First-principles data

Q: What does PBEsol give for Ga7As6Bi (I-4m2)?
A: The Hill shear modulus is 35.74 GPa, the Young's modulus (Voigt–Reuss–Hill average) is 90.26 GPa, the c11 is 115.6 GPa, the c12 is 30.20 GPa, the c13 is 45.71 GPa and the c33 is 96.75 GPa.

Q: What does WC give for BaRuIrAs2 (I-4m2)?
A: The DOS near EF (about ±0.2 eV) is 0.469 states/eV per atom.

Q: What does PBEsol give for V6Al2C (Immm)?
A: The V/N is 12.7 Å³ per atom.

Q: What does r²SCAN give for Na2PbOTe (P4/mmm) (fixed Na2CdOTe cell)?
A: The R at 589 nm is 32.55 %, the extinction coefficient at 589 nm is 1.199 and the real refractive index (193 nm) is 1.593.

Q: What does PET-MAD-S 1.6 (machine-learned potential) give for LaAg2Al2 (I4/mmm) ((110) plane strained biaxially by -1.5%) (remark: doubtful: it relaxed to a cell whose proportions differ from the given one's by over 8%; without LO-TO splitting)?
A: The top zone-centre optical mode is 347 cm^-1.

Q: What does r2SCAN+SOC give for Nb2Ta4Mo3 (P-3m1)?
A: The formation energy per atom is -0.09 eV atom⁻¹.

Q: What does MACE-MPA-0 (machine-learned potential) give for Mg3Mn2HgSe6 (P3m1) (remark: not the ground state)?
A: The Hill shear modulus is 14.35 GPa, the Young's modulus (Voigt–Reuss–Hill average) is 38.87 GPa, the c11 is 66.04 GPa, the c12 is 38.35 GPa, the c13 is 31.07 GPa and the c33 is 66.32 GPa.

Q: What does PBEsol give for CdHOBr (P6_3mc) ((0001) plane strained biaxially by +4.5%)?
A: The V/N is 16.4 Å³ per atom.

Task: estimate the r²SCAN result for MoRhCu (Imm2).
Answer: V/N 13.6 Å³ per atom

Task: estimate the r²SCAN result for Ti6LiAs2 (P-62m).
Answer: density 5.183 g/cm^3, ⟨dNN⟩ 2.568 Å, unit cell dimension a 6.920 Å, cell parameter along the c axis 3.430 Å and mean distance d_avg of the 6 nearest atoms from the Li site 2.428 Å

Q: What does PBEsol give for InGaY2N4 (R3m) (+1.2% axial strain in the [11-20] direction) (remark: doubtful)?
A: The static dielectric constant is 14.1.

Q: What does GFN1-xTB (tight binding) give for ordered Si0.5Sn0.5 (P6_3mc) (under an applied pressure of 4 GPa)?
A: The V/N is 26.0 Å³ per atom.

Task: estimate the HISS+SOC result for Sc2HfInC (P4/mmm) (+1% axial strain in the [110] direction).
Answer: DOS near EF (about ±0.2 eV) 0.320 states/eV per atom, strain energy 1.321 meV per atom and uniaxial stress (tension positive) 2.287 GPa

Task: estimate the WC result for zinc-blende MgTe.
Answer: highest zone-center phonon frequency of the computed cell 293.6 cm^-1

Q: What does r2SCAN+SOC give for YZnGa (P63mc) (at 4 GPa)?
A: The DOS near EF (about ±0.2 eV) is 0.131 states/eV per atom.

Q: What does SevenNet-l3i5 (machine-learned potential) give for BaIrSiO6 (P312) (+2% uniaxial strain along [11-20])?
A: The strain energy is 2.221 meV per atom and the uniaxial stress (tension positive) is 2.557 GPa.